Computed values

r²SCAN run on Ag2Zn(CO3)2 (No. 148) finished: mean Bader charge (Ag) = 0.71 e, mean Bader charge (Zn) = 1.48 e, mean Bader charge (C) = 2.36 e, mean Bader charge (O) = -1.27 e
r²SCAN+rVV10 run on Rb2PrTmS4 (No. 10) finished: energy of formation = -2.14 eV per atom
HSE06 run on LaMn3Cr4O12 (Im-3) finished: theoretical least direct gap = 3.31 eV
r²SCAN+rVV10 run on RbNa2PuBr6 (No. 146) finished: energy above hull = 47 meV/atom, cohesive energy = 3.44 eV/atom, density = 4.22 g/cm³, formation energy with spin-orbit coupling = -1.858 eV/atom
GW (G0W0 from r²SCAN) run on NaCl-type TmN (remark: 4f levels left out) finished: theoretical band gap = 1.11 eV
r²SCAN+SOC run on LiBaLuO3 (No. 63) finished: r2SCAN gap with the coupling = 3.16 eV
r²SCAN+rVV10 run on Hf2VTe4 (No. 12) finished: elastic constant (C11) = 123 GPa, elastic constant (C12) = 29.4 GPa, elastic constant (C13) = 28.5 GPa, elastic constant (C22) = 106 GPa, elastic constant (C23) = 42.0 GPa, elastic constant (C33) = 117 GPa
r²SCAN run on BiCuNpO6 (No. 163) finished: energy of formation = -1.83 eV per atom
r²SCAN run on Ra3HgGe2O8 (No. 164) finished: electrons per atom (filled shells, O 2p) = 5.2, band centre from the valence band top (filled shells, O 2p) = -1.58 eV
r²SCAN run on Y5Ir4Sn (No. 123) finished: width of hyperbolic range = 0.00 eV, mean interband ε2 from 800 to 2500 nm = 49
r²SCAN run on Zn5Ga3 (No. 119) finished: absorption of a small sphere in water (400 to 700 nm) = 4.1 μm²/μm³, absorption of a small sphere in water (700 to 1350 nm) = 0.78 μm²/μm³
r²SCAN+rVV10 run on Fr2RbAt3 (No. 164) finished: energy above hull = 42 meV/atom, density = 5.41 g/cm³, formation energy with spin-orbit coupling = -1.400 eV/atom
r²SCAN run on Ag2Ga3 (No. 164) finished: permittivity at 633 nm (ε1) = -20, permittivity at 633 nm (ε2) = 20
r²SCAN+U shifted to the HSE06 gap run on CsMnCr2O8 (P-1) finished: refractive index at 589 nm (at 14° from c) = 2.11, refractive index at 589 nm (at 50° from a) = 2.15, refractive index at 589 nm (at 19° from b) = 2.18
r²SCAN run on V3Mo2 (No. 166) finished: theoretical band gap = 0.00 eV
r²SCAN run on Sc2Zn3In (Fmmm) finished: electrons per atom (filled shells, In 5p) = 3.2, band centre from the Fermi level (filled shells, In 5p) = -2.60 eV